formula; space group; theory; remark; energy relative to the I41md structure [meV/atom]
tantalum arsenide; #225; PW91; doubtful: it includes the strain energy of another functional's geometry; 560.0
niobium phosphide; #225; PET-MAD-S 1.6 (machine-learned potential); -; 458.6